Computed values

| formula | case | theory | Pd height above the topmost atoms of the clean surface [angstrom] | off-site relaxation distance of palladium [angstrom] | closest palladium–silicon contact distance [angstrom] | Bader effective charge of Pd [e] | largest atomic displacement in the host lattice [angstrom] |
|---|---|---|---|---|---|---|---|
| Pd_Zr in ZrSi₂(021) (Si-terminated, site depth 1.1 Å) | in the c < a < b setting | rev-vdW-DF2 | -1.51 | 0.49 | 2.44 | -0.59 | 0.40 |